When the neutral C_i defect in intermetallic TiMnAl2 (No. 123) (vs. pure elements, 32 atoms/cell) is calculated with HSE06 hybrid DFT (remark: doubtful: it includes the strain energy of another functional's geometry), the formation energy is -0.3 eV.